Calculated properties

Formula & Symmetry & Case & experiment & Functional & Remark & Result \\
\hline
RbVCl$_{3}$ & No. 194 & - & ordered moment 2.3 μB (for V, extrapolated to 0 K) & HSE03 & not the ground state; doubtful: it relaxed to a cell whose proportions differ from the given one's by over 8% & largest single-site spin moment (m$_{max}$) 2.637 Bohr magnetons \\
TiAlB4 & P6/mmm & 2 + 2 superlattice & - & r2SCAN & - & density of electronic states g(E) within roughly 0.4 eV on either side of the Fermi level 0.189 states/eV per atom \\
NaZnSO$_{4}$F & No. 15 & - & - & PBEsol+D3 & - & calculated E$_{g}$^dir 4.682 eV \\
Sn3Si7 & I-4m2 & - & - & vdW-DF-cx & doubtful: the average over energy may be far from the value at the Fermi level itself, and can even change the other way & density of electronic states g(E) within roughly 0.2 eV on either side of the Fermi level 0.132 states/eV per atom \\